{"compound": "TiMo2WTe8", "space_group": "Pmm2", "system": "+3% biaxial strain in the (010) plane", "method": "r2SCAN+rVV10", "density of states within about 0.4 eV of the Fermi level [states/eV per atom]": 0.333}
{"compound": "MnFe2Pt3Ni6", "space_group": "Pmm2", "method": "DFT (PBE)", "density of states within about 0.4 eV of the Fermi level [states/eV per atom]": 0.845, "spin polarisation near the Fermi level [%]": -33.18, "largest spin moment on one atom [μB]": 3.448}